formula & space group & theory & result \\
\hline
InTl2NaCl6 & I4/m, tetragonal & r2SCAN+rVV10 & n(Cl 3p) per atom summed over filled states 5.5; mean energy of the filled chlorine 3p states measured from the valence band edge -1.38 eV \\
InIBr4 & C2/c, monoclinic & r2SCAN+rVV10 & unsigned quadrupole coupling constant (QCC) of I 2908 MHz; highest I NQR frequency 872 MHz \\
Zn8Cu4Ti & I4/mmm, tetragonal & r2SCAN meta-GGA & Cu–Cu nearest-neighbor distance 2.44 Å; first-neighbor distance r(Cu–Zn) 2.47 Å; first-neighbor distance r(Ti–Zn) 2.89 Å \\
Sn4Pd15Mn & P4/mmm, tetragonal & r2SCAN meta-GGA & saturation magnetisation μ_0M_s 0.18 T; spin polarisation at the Fermi level -6 % \\
Sn3La9C2 & P-3m1, trigonal & r2SCAN meta-GGA & shear modulus G 29.2 GPa; elastic modulus 72.8 GPa; Poisson's ratio σ 0.25; ρ_calc 6.58 g/cm^3; bulk modulus −V(∂P/∂V) 48.1 GPa; A_U 0.02 \\
La2AgGa & Fm-3m & r2SCAN meta-GGA & real part ε_1 of the complex permittivity for 633 nm light -1.1; optical dielectric constant (imaginary part, 633 nm) 19 \\
AcCa2LiSe4 & P2/m, monoclinic & HSE06 hybrid DFT & calculated E_g 2.32 eV \\
RhNa3Cl6 & P-31c, trigonal & r2SCAN meta-GGA & rate of change of the band gap with pressure 0.4 meV/GPa; calculated band gap volume deformation potential -0.01 eV; calculated a_V (lowest direct gap) -0.04 eV; bulk modulus −V(∂P/∂V) 22.9 GPa \\
PaCa2NaSe4 & P2/m, monoclinic & r2SCAN+rVV10 & ΔE_f -1.89 eV/atom \\
Ga2Pt2ZrHfLi2 & P-4m2, tetragonal & r2SCAN meta-GGA & band gap E_g neglecting spin-orbit coupling (r2SCAN) 1.54 eV \\
CuPtFe2 & Pmmn, orthorhombic & r2SCAN meta-GGA & average Bader charge of Fe 0.53 e; average Bader charge of Pt -1.06 e; average Bader charge of Cu 0.00 e \\
La3AlSe6 & Cmc21 & HSE06 hybrid DFT & calculated direct gap E_g^dir 2.60 eV; calculated E_g^SOC 2.58 eV \\